First-principles data

| Compound | Space group | Case | Method | Remark | Result |
|---|---|---|---|---|---|
| 3C-SiC | F-43m | vacancy of C next to a vacancy of C, in its lowest form at each charge | DFT-r2SCAN | not checked against measurements | V_rel (q = 0) -1.8 Å³; lowest (most negative or least positive) strain derivative of the formation energy among defect orientations, (001) biaxial tension, q = 0 -41 meV/%; max. slope of formation energy vs. (001) biaxial tensile strain across orientational variants of the defect, charge 0 71 meV/%; strain sensitivity of the defect formation energy under [110] uniaxial tensile stress, signed minimum over orientations (q = 0) -91 meV/%; dE_f/dε for uniaxial stress ∥ [110] (ε > 0 in tension, q = 0, max. over orientations) 167 meV/% |
| second intermediate in the aqueous cleavage of the Si-N bond of Si(NH2)3-N(SiH3)2 (a cluster model of silicon nitride) by HF with H3O⁺ | - | 3 further explicit waters, etchant at 1 mol/L, its parts already together, associative path; at this point: adduct | B3LYP-D4/C-PCM | - | length of the Si–N bond to the leaving group 1.748 Å; Si–O distance to the incoming group 1.643 Å; entering group–reaction centre–leaving group bond angle 117 deg |
| clean TiN(100) | - | reaction [C4H7O]* + Ru(dmbd)(CO)3 → [C4H7O]Ru(dmbd)(CO)2* + CO (Ru(dmbd)(CO)3 = tricarbonyl(2,3-dimethylbutadiene)ruthenium) at a full inhibitor layer of butanal (bound by butanal → C4H7O* + ½ H2; 5.6 per nm²), 10 Pa gas pressure, 1.78 nm² cell | transition-state theory on r²SCAN+rVV10 | not checked against measurements; a spectator ligand has slipped on or left its metal; with estimated vibrations | common logarithm of the net per-site reaction rate in s⁻¹ at 150 °C, competition from other reactions ignored -32.6; common logarithm of the net per-site reaction rate in s⁻¹ at 250 °C, competition from other reactions ignored -27.0; common logarithm of the net per-site reaction rate in s⁻¹ at 350 °C, competition from other reactions ignored -23.2 |
| h-BN monolayer, free-standing, with a 21.8° tilt grain boundary of 5- and 7-membered rings with like-atom N-N bonds, and one Na atom | - | - | HSE06+rVV10 on r²SCAN+rVV10 geometries | the same calculation in r2SCAN+rVV10 missed its lab check | −ΔE_ads at the most stable site, relative to the free atom 0.16 eV; transition-state energy for penetration relative to the free atom 5.58 eV; energy at the most stable site relative to an adatom on the pristine sheet -0.03 eV; energy relative to an adatom on the pristine sheet at the transition state for passing through 5.71 eV |
| near-interfacial V_Si center in a Si₄O₅N₂-on-Si(001) stack | - | d = 8.9 Å into Si from interface 2, 4 bonded Si neighbours | DFT-r2SCAN | one site in one model; one charge is only metastable; a nearby site is lower; a lower state of another sort isn't counted; the same calculation in HSE06 missed its lab check | trap energy E_T − E_V for the +2/+1 transition, referenced to the Si valence band -0.22 eV |
| H_i in a-In-Ga-Zn-O (In:Ga:Zn = 3:1:1) | - | model 1 (168 atoms/cell) | DD-PBE0 | a learned potential made the glass; not checked against measurements | conduction band minimum minus the (+1/-1) transition level from the lowest formation energy over sites in each charge state (only the hydride included for -1) -0.79 eV; +1/-1 transition level depth below the conduction band edge, from the global-minimum site of each charge state -0.31 eV |
| atomic O on Cp-precovered Mo(110) (2.3 Cp/nm²) | - | 1.75 nm² surface supercell | r²SCAN+rVV10//rev-vdW-DF2 | the same calculation in rev-vdW-DF2 missed its lab check on clean surfaces; the clean surface's cell may differ in width | ΔE_ads relative to the clean surface (positive = weaker adsorption) -0.08 eV |
| NH₂ adsorbed on a bare NiAl(110) slab | - | undissociated, 1.08 molecules/nm² | vdW-DF2 | the same calculation in r2SCAN+rVV10 missed its lab check | ΔE_ads (negative means binding) -2.63 eV |
| a-SiO₂ with an OH site density of 4.1 sites/nm² | - | reaction [C4H11O2Si]* + Ru(tmm)(CO)3 → [C4H11O2Si]Ru(tmm)(CO)2* + CO (Ru(tmm)(CO)3 = tricarbonyl(trimethylenemethane)ruthenium) at a full inhibitor layer of butyltrihydroxysilane (bound by Si(nBu)(OH)3 + H* → SiC4H11O2* + H2O; 2.8 per nm²), 10 Pa gas pressure, 1.45 nm² cell | transition-state theory on HSE06-D3(BJ)//r²SCAN+rVV10 | not checked against measurements; an unconfirmed saddle; one patch of a glass that a learned potential made; the slab has a lower form; with estimated vibrations | activation energy for reaction out of the adsorbed state from the Arrhenius equation at 250 °C 1.68 eV; log10 of the forward rate constant from the adsorbed state (s⁻¹) at 250 °C -4.2; log10 k_r (reverse reaction, k_r in s⁻¹) at 250 °C 8.9; log10 of the reaction probability per impingement at T = 250 °C -16.4 |
| wurtzite-type GaN with gadolinium substituted on 16.7% of the cation sites | - | 0 GPa, one Ga₄₀Gd₈N₄₈ quasirandom supercell, spatially uniform +P to −P switching through P6_3/mmc | DFT (LDA) | - | c-axis spontaneous polarization, half the polarization change on switching 122.9 μC/cm² |
| missing O atom with 2 F atoms added, near the boundary of amorphous HfO₂ on amorphous In₃GaZn₂O₈ | - | within non-crystalline In₃GaZn₂O₈, 6.4 Å from interface no. 1 | HISS | one site in one model; a lower structure may be missing; not checked against measurements | energy change on passivation, atoms exchanged with F₂ molecules, Fermi level at midgap of amorphous In₃GaZn₂O₈ (negative if exothermic) -3.68 eV; E_pass for passivation with 2 HF molecules and H₂ evolution, negative if exothermic, E_F = midgap of amorphous In₃GaZn₂O₈ 2.41 eV |
| nickel disilicide | #225 | point defect Al_Si | DFT-PBEsol | not checked against measurements | triply degenerate eigenvalue of the elastic dipole tensor (> 0 for dilatation of the crystal) 0.4 eV |
| TiO₂ in the amorphous state | - | one H2O molecule, closest guest–host pair H···O at 1.48 Å, in one cell's bottleneck, bounded by a ring of 5 Ti plus 5 O and centred 1.6 Å from the nearest atom of the glass without the guest | transition-state theory on r²SCAN+rVV10 | not checked against measurements; a learned potential made the glass; bonds of the glass change; for the intact gas, which may also react with the glass; a lower path may be missing; uncertain by an order of magnitude or more; a real film may be far more permeable | log10(P in mol/m/s/Pa) for the given cell, dilute-gas regime, 200 °C -33.4; log10(P in mol/m/s/Pa) for the given cell, dilute-gas regime, 400 °C -28.3 |
| aluminum nitride | - | nearest-neighbor S_N–V_N pair, lowest-energy structure on the migration pathway | DFT-r2SCAN | the pair may not be bound; a rival form or path lies close; a doubtful electronic state; not checked against measurements | lowest principal value of the elastic dipole tensor for q = +2, E_F = E_VBM (positive = expansive) 9.6 eV; elastic dipole tensor, middle principal component, q = +2, E_F at VBM, positive if the defect expands the lattice 10.4 eV; largest principal value of the elastic dipole tensor in charge state +2 with the Fermi level at the VBM (positive for lattice expansion) 24.8 eV |
| an O vacancy holding one H in amorphous Ga-Zn oxide (Ga:Zn = 5:1) | - | 24 sampled sites that can trap electrons, Fermi level at the conduction band minimum | DD-PBE0 | a learned potential made the glass; not checked against measurements | sites stable in the -1 charge state, as a share of all sites 96 %; sites stable in the +1 charge state, as a share of all sites 4 % |
| post-reactive complex for WF₆ + Si(OSiH₃)₃ → WF₅ + SiF(OSiH₃)₃ (gas phase) | - | doublet; second reactant: a molecular model of an E′ centre, which is a threefold Si with an unpaired electron; surface modeled: silica | ωB97X-V | - | W–F separation for the bond that undergoes scission in the reaction 4.64 Å; bond order (Mayer) of the W–F bond broken on going from reactants to products 0.00; r(Si–F) for the bond made in the reaction 1.58 Å; Mayer bond order of the Si–F bond formed in the reaction 1.21 |